crystal	case	functional	remark	thermochemical threshold at 0 K [eV]
gas-phase ion-pair formation e⁻ + Al(CH2Ph)Cl2 → Al(CH2Ph)Cl⁺ (rearranged) + Cl⁻ + e⁻	-	B2GP-PLYP-D3(BJ)//ωB97X-D3(BJ)	not checked against measurements	7.93
gas-phase dissociative electron attachment e⁻ + MoCl4(OiPr) → MoCl3(OiPr)⁻ + Cl	-	r2SCAN-D4//ωB97X-D3(BJ)	not checked against measurements	0.52
gas-phase dissociative electron attachment e⁻ + GeMe3(OiPr) → GeMe3 + OiPr⁻	-	B2GP-PLYP-D3(BJ)//ωB97X-D3(BJ)	not checked against measurements	2.37
formation of the ion–neutral complex InCl(NC4H8)⁺ from InCl2(NC4H8) by electron impact in the gas phase (other products: Cl + 2e⁻)	ligand: pyrrolidino	PBE0-D3(BJ)//ωB97X-D3(BJ)	not checked against measurements	8.52